Computed values

transition-state theory on rev-vdW-DF2//r2SCAN+rVV10 run on hydroxyl-covered α-Al2O3(0001) surface bearing 15.3 bridging OH groups nm⁻², reaction O-H* + SiHCl3 → O-SiHCl2* + HCl (first ligand exchange), 1.37 nm² surface cell (remark: r2SCAN+rVV10 missed its lab check on barriers) finished: log k (base 10, s⁻¹) referenced to the adsorbed state, T = 300 °C = 7.2, log k (base 10, s⁻¹) referenced to the adsorbed state, T = 400 °C = 7.9